r2SCAN+rVV10 gives a V_Ti⁰ center in triclinic CuTiO3 (P-1, triclinic) (calculated in a cell of 30 atoms) a net spin moment of the cell of 0.000 μB and a largest spin moment on one atom of 0.636 μB. GGA-PBEsol predicts that a Cd_Sn center in Ruddlesden-Popper Ba2SnO4 (1 in every 5 substituted) has a net spin moment of the cell of 2 μB and a largest spin moment on one atom of 0.288 μB. r2SCAN meta-GGA predicts that a V_P⁰ center (site 1 of 2) in hexagonal Ga3P2As (P63mc, hexagonal) (calculated in a cell of 36 atoms) (remark: doubtful) has a net spin moment of the cell of 0.250 μB and a largest spin moment on one atom of 0.027 μB. vdW-DF-C09 predicts that a neutral Zr-on-Li antisite (site 2 of 2) in Rb2Li2ZrTe4 (C2) (36-atom cell) has a net spin moment of the cell of 1 μB and a largest spin moment on one atom of 0.384 μB. DSH predicts that a Cl_Se center (site 5 of 6) in trigonal Ga7AlTe2Se6 (P3m1, trigonal) (1 in every 18 substituted) (remark: doubtful) has a net spin moment of the cell of 1 μB. GGA-PBEsol predicts that As substituting for S (next to 3 Cd and 1 Zn) in Cd7ZnS2Se6 (Pm) (1 in 4) (remark: doubtful) has a net spin moment of the cell of 0.335 μB and a largest spin moment on one atom of 0.089 μB. N12 gives a P_O center (site 1 of 9) in triclinic US2O9 (P-1, triclinic) (1 in every 18 substituted) a net spin moment of the cell of 1 μB and a largest spin moment on one atom of 0.387 μB. AM05 gives a K_i⁰ center in hexagonal KCuSe (P63/mmc, hexagonal) (calculated in a cell of 24 atoms) (remark: doubtful) a net spin moment of the cell of 0.002 μB and a largest spin moment on one atom of 0.000 μB. LAK gives a Sr_La center (6-fold site) in orthorhombic La3NbO7 (C2221, orthorhombic) (16.7% Sr doping) a net spin moment of the cell of 1 μB and a largest spin moment on one atom of 0.167 μB. EV93 predicts that vanadium replacing gallium in alpha-Ga2O3 (R-3c, rhombohedral) (1 in every 16 substituted) has a net spin moment of the cell of 1.999 μB and a largest spin moment on one atom of 1.844 μB. r2SCAN+rVV10 gives Pt substituting for Mn in H2MnPCO6 (C2/m) (1 in 4) a net spin moment of the cell of 17 μB and a largest spin moment on one atom of 4.465 μB. BEEF-vdW gives a V_Bi⁰ center in a sheet of ZnBi2F12 (calculated in a cell of 30 atoms) a net spin moment of the cell of 1 μB and a largest spin moment on one atom of 0.543 μB. GGA-PBEsol predicts that a V_Hf⁰ center (16-fold site) in monoclinic Hf3Cr2Mn7 (C2/m, monoclinic) (calculated in a cell of 36 atoms) (remark: doubtful) has a net spin moment of the cell of 0.000 μB. vdW-DF2 gives an In_Zn center (site 4 of 4) in trigonal Mg4Zn4S5Se3 (P3m1, trigonal) (1 in every 12 substituted) (remark: doubtful) a net spin moment of the cell of 0.002 μB and a largest spin moment on one atom of 0.000 μB. GGA-PBEsol predicts that Nb substituting for Mo in La2MoO6 (P21/c) (1 in 4) has a net spin moment of the cell of 1 μB and a largest spin moment on one atom of 0.176 μB. DFT-LDA predicts that a neutral vanadium-on-lanthanum antisite defect in rhombohedral MgLa2VO6 (R-3, rhombohedral) (calculated in a cell of 30 atoms) has a net spin moment of the cell of 5.001 μB and a largest spin moment on one atom of 1.831 μB. HSEsol predicts that a V_Eu⁰ center in orthorhombic EuHgSnS4 (Ama2, orthorhombic) (calculated in a cell of 28 atoms) has a net spin moment of the cell of 19 μB and a largest spin moment on one atom of 6.614 μB. HISS gives a Mn_Cu center in tetragonal UCuPO (P4/nmm, tetragonal) (1 in every 8 substituted) a net spin moment of the cell of 20.69 μB and a largest spin moment on one atom of 3.595 μB. rVV10 gives a Co_Hg center in trigonal HgO (P3221, trigonal) (8.33% Co doping) (remark: doubtful: the moment doesn't fit the electron count, so bands are partly filled on this k-mesh) a net spin moment of the cell of 3.261 μB and a largest spin moment on one atom of 2.449 μB. SOGGA11 predicts that an Au_Hf center in orthorhombic-II HfO2 (1 in every 8 substituted) has a net spin moment of the cell of 1.004 μB and a largest spin moment on one atom of 0.308 μB. r2SCAN+rVV10 predicts that a V_Na⁰ center (site 1 of 2) in rhombohedral Na3GaF6 (R-3, rhombohedral) (calculated in a cell of 30 atoms) has a net spin moment of the cell of 1 μB and a largest spin moment on one atom of 0.112 μB. r2SCAN+rVV10 gives a Cl_O center in cubic antiperovskite Ba3SnO (1 in every 8 substituted) (remark: doubtful) a net spin moment of the cell of 0.000 μB and a largest spin moment on one atom of 0.000 μB. r2SCAN+D3(BJ) predicts that a Hf_Ca center in cubic CaSiO3 perovskite (Pm-3m, cubic) (1 in every 8 substituted) has a net spin moment of the cell of 1.926 μB and a largest spin moment on one atom of 1.063 μB. r2SCAN+D3(BJ) gives V substituting for Bi (3-fold site) in laitakarite (Bi4Se3) (R-3m) (1 in 16) (remark: doubtful: the moment doesn't fit the electron count, so bands are partly filled on this k-mesh) a net spin moment of the cell of 3.776 μB and a largest spin moment on one atom of 2.970 μB.